1. monoclinic ZrO2 (#14), substitutional barium impurity at the zirconium site (Ba_Zr), μ_tot(q = -1) = 1 μB, μ_tot(q = -2) = 0 μB: DD-r²SCAN (remark: one charge is never the lowest (negative U); the host also self-traps holes; from an extrapolated curve; such barriers missed their lab check, and real ones can be far lower) classical capture barrier from the configuration-coordinate curves (hole capture at charge -2) 0.11 eV
2. 4H-SiC, nitrogen-vacancy pair (N_C–V_Si), hexagonal C site plus cubic (k) Si site, M(q = -2) = 1 μ_B, M(q = -3) = 0 μ_B: HSE06 (remark: such barriers missed their lab check, and real ones can be far lower) classical capture barrier from the configuration-coordinate curves (electron capture at charge -2) 0.00 eV, Marcus capture barrier (electron capture at charge -2) 0.00 eV